Computed values

1. CaHgOS [No. 186]: PBEsol (remark: without LO-TO splitting) ω_max(Γ) 512 cm-1
2. fluorite TiO2 [No. 225]: MACE-MPA-0 (machine-learned potential) bulk modulus 234 GPa; vs measured: TiO2 (tetragonal): bulk modulus 210 GPa (single crystal, adiabatic, ultrasonic)